Calculated properties

formula & symmetry & system & functional & result \\
\hline
InGa$_{2}$P$_{3}$ & Cm, monoclinic & uniaxial strain ε = +0.75% along [100] & GFN1-xTB (tight binding) & strain energy per atom 0.381 meV per atom; longitudinal stress in uniaxial tension (+) or compression (−) 0.695 GPa \\
ordered SnS$_{1.5}$Se$_{0.5}$ & P3m1, trigonal & - & optB88-vdW & formation enthalpy -0.4 eV/atom \\